KPa<sub>2</sub>O<sub>5</sub>F (P4/mmm) by r²SCAN shifted to the HSE06 gap + spin-orbit coupling → refractive index at 589 nm (across c) 1.91, refractive index at 589 nm (along c) 1.77
LiMg<sub>2</sub>NpO<sub>6</sub> (R3) by r²SCAN shifted to the HSE06 gap + spin-orbit coupling → refractive index at 589 nm (across c) 2.15, refractive index at 589 nm (along c) 2.10